Simulation summary

Formula & Space group & Case & Theory & Remark & N binding energy (one added atom) [eV] & Volume occupied by a single inserted N atom [Å³] & net spin moment change of the simulation cell after inserting one nitrogen atom [Bohr magnetons] \\
\hline
Zr3O & R-3c & N in an interstitial position & DFT-r2SCAN & - & 3.59 & 1.7 & 0.00 \\
CaCu2Ga3 & P6/mmm & N in an interstitial position & DFT-r2SCAN & - & -0.93 & 9.3 & 0.00 \\
Pd5Cd2Tl & I4/mmm & interstitial N & DFT-r2SCAN & - & -2.71 & 10.9 & 0.00 \\
NdPdP & P63/mmc & N in an interstitial position & DFT-r2SCAN & 4f moments left out & -0.02 & 6.3 & 0.00 \\
Fe2Pt & I41/amd & interstitial N & DFT-r2SCAN & - & -0.06 & 5.7 & 0.94 \\
Hf3AlC2 MAX phase & - & N in an interstitial position & DFT-r2SCAN & - & 1.81 & 0.8 & 0.00 \\